First-principles data

HSE gives Ni10Ag2ZnSb3 (#25) (short dopant–dopant distance) (remark: doubtful: it includes the strain energy of another functional's geometry) a pair interaction energy E_int (negative values indicate attraction) of -0.793 eV.
HSE gives GaPb5STe5 (#1) (short dopant–dopant distance) (remark: doubtful: it includes the strain energy of another functional's geometry) a pair interaction energy E_int (negative values indicate attraction) of -0.269 eV.
GGA-PBEsol gives MgGa5AlN2P5 (#1) (middle pair) (remark: doubtful) a pair interaction energy E_int (negative values indicate attraction) of -0.912 eV.
optB88-vdW gives Zr6V5BiC2 (#160) (dopants on mutually distant sites) (remark: doubtful: it includes the strain energy of another functional's geometry) a pair interaction energy E_int (negative values indicate attraction) of 0.517 eV.
r2SCAN+D3(BJ) gives Ta5CdS12 (#143) (dopants on mutually distant sites) (remark: doubtful: the cells may differ in a second way, such as a distortion that only some of them made, so their differences needn't come from the stated change) a pair interaction energy E_int (negative values indicate attraction) of -1.129 eV.
LDA predicts that Co2S25 (#1) (middle pair) (remark: doubtful: it includes the strain energy of another functional's geometry) has a pair interaction energy E_int (negative values indicate attraction) of -2.737 eV.
LDA predicts that Ag4Cd2Sn2Te7Se (#8) (dopants on mutually distant sites) (remark: doubtful: it includes the strain energy of another functional's geometry) has a pair interaction energy E_int (negative values indicate attraction) of -0.005 eV.
r2SCAN+D3(BJ)-ATM predicts that In2Ga5GeP2As6 (#1) (short dopant–dopant distance) (remark: doubtful: the reference from which the result counts may be unsound) has a pair interaction energy E_int (negative values indicate attraction) of -0.085 eV.
GFN1-xTB (tight binding) gives LiW15 (Cmmm) (middle pair) (remark: doubtful: it includes the strain energy of another functional's geometry) a pair interaction energy E_int (negative values indicate attraction) of 0.622 eV.
HSE gives Sc6Al2PO11 (P1) (far pair) (remark: doubtful: the reference from which the result counts may be unsound) a pair interaction energy E_int (negative values indicate attraction) of -0.102 eV.
HSE gives Nb9Pd25Ge2 (#71) (middle pair) (remark: doubtful: it includes the strain energy of another functional's geometry) a pair interaction energy E_int (negative values indicate attraction) of 0.062 eV.
HSE predicts that CaHf5Al2N2 (#1) (short dopant–dopant distance) (remark: doubtful: it includes the strain energy of another functional's geometry) has a pair interaction energy E_int (negative values indicate attraction) of -0.061 eV.